First-principles data

Within GGA-PBEsol, ScPS2 (space group Cm) is found to have a formation energy of -1.2 eV per atom.

Within HSE, Sr3GeO5 (space group P-43m) is found to have a volume of 17 Å^3/atom.